Calculated properties

Q: What does r²SCAN+rVV10 give for Zr<sub>3</sub>TaTe<sub>8</sub> (zirconium tantalum telluride) (space group No. 166)?
A: The computed layer band gap is 0.00 eV.

Q: What does r²SCAN+rVV10 give for YBiO2I2 (space group P4mm)?
A: The computed layer band gap is 2.30 eV, the computed layer least direct gap is 2.85 eV and the computed layer band gap with spin-orbit coupling is 1.77 eV.

Q: What does r²SCAN+rVV10 give for Pb<sub>3</sub>Bi<sub>2</sub>Se<sub>2</sub>S<sub>4</sub> (space group No. 166)?
A: The computed layer band gap is 0.92 eV and the computed layer band gap with spin-orbit coupling is 0.45 eV.

Task: estimate the HSE06 hybrid DFT result for Ac2GeI2 (space group R-3m).
Answer: computed layer band gap 0.90 eV

Q: What does r²SCAN+rVV10 give for C<sub>6</sub>H<sub>18</sub>CoHgN<sub>4</sub>Sb<sub>2</sub>Se<sub>5</sub> (space group No. 2)?
A: The computed layer band gap is 1.66 eV, the computed layer least direct gap is 1.68 eV and the computed layer band gap with spin-orbit coupling is 1.63 eV.

Q: What does HSE06 hybrid DFT give for Ca<sub>3</sub>Cu<sub>2</sub>Br<sub>8</sub> (calcium copper bromide) (space group No. 12)?
A: The computed layer band gap is 4.33 eV.

Task: estimate the r²SCAN+rVV10 result for Ta2NiTeSe4 (space group Cmcm).
Answer: computed layer band gap 0.00 eV

Q: What does HSE06 hybrid DFT give for Te2Se (space group Pnnm)?
A: The computed layer band gap is 1.17 eV.

Task: estimate the HSE06 hybrid DFT result for YAgP<sub>2</sub>Se<sub>6</sub> (space group No. 163).
Answer: computed layer band gap 2.56 eV

Task: estimate the HSE06 hybrid DFT result for CuSbSe<sub>2</sub> (space group No. 62).
Answer: computed layer band gap 0.85 eV

Task: estimate the HSE06 hybrid DFT result for Ge<sub>3</sub>S<sub>2</sub>Cl<sub>2</sub> (space group No. 12).
Answer: computed layer band gap 2.28 eV

Q: What does HSE06 hybrid DFT give for ZrNCl (space group R-3m)?
A: The computed layer band gap is 2.88 eV.